Calculated properties

Formula  Symmetry  System  Theory  Remark  Result  experiment
Ag₃SeF₂  Immm  (010) surface  r²SCAN+rVV10  -  work function 5.4 eV  -
tetragonal WSi₂  I4/mmm  (101) surface  r2SCAN  -  work function 5.1 eV  WSi2 (I4/mmm): work function 4.7 eV (300 K)
MgB2C2  Pnnm  -  r2SCAN  -  shear modulus 127 GPa; Young's modulus 296 GPa  -
SiSe  Cmc2₁  -  G0W0 with spin-orbit coupling  -  computed band gap 1.4 eV  -
Sr2PdGa3  P-6m2  -  r2SCAN  -  mean energy of a set of vacancies 1.34 eV  -
MnAlCl6  C2  (001) surface  r²SCAN+rVV10  -  ionization potential 7.0 eV  -
Ag₂Al₂Sn₂Se₇  P1  non-spin-polarized  r2SCAN  -  computed band gap 1.4 eV  -
Ni₅SiP  P4/mmm  (112) surface  r2SCAN  -  adsorption energy of O by r2SCAN -0.31 eV; adsorption energy of N by r2SCAN 0.01 eV; adsorption energy of N less that of O by r2SCAN 0.32 eV  -
HoGa₃  P6₃/mmc  -  r²SCAN+rVV10  -  density 8.44 g/cm³; energy above competing phases 10 meV/atom; states at Fermi level 0.27 per eV per atom  HoGa3 (δ, β-PuAl3 type, P63/mmc): density 8.26 g/cm³ (X-ray diffraction)
ZrGeO₄  P4̄2₁m  -  the study of doping limits (r²SCAN, against HSE06's band edges)  -  n-type doping limit below the conduction-band bottom 1.40 eV  -
ordered Zr₀.₇₅Ti₀.₂₅O₂  I4̄2m  Co interstitial  r²SCAN, against HSE06's band edges  -  defect's deepest level, from the nearer band edge 2.49 eV  -
ThFeC  P4₂/mmc  (101) surface  r2SCAN  on (101), N next to Fe, H to Fe and Th  energy of NH3's fragments side by side in r2SCAN -1.83 eV  -
HfZr2N4  Cmcm  -  HSE06  -  computed least direct gap 0.92 eV; computed band gap with spin-orbit coupling 0.68 eV  -
LiCaNi2Ge2  P-3m1  -  r2SCAN  -  density 5.32 g/cm³; energy above competing phases -22 meV/atom; cohesive energy 3.98 eV/atom; states at Fermi level 0.42 per eV per atom  -
GdScO₃  Pnma  -  HSE06  -  formation energy -3.6 eV per atom  -
NbPdTe2  P21/c  -  r²SCAN+rVV10  -  exfoliation energy 24.8 meV/Å²  -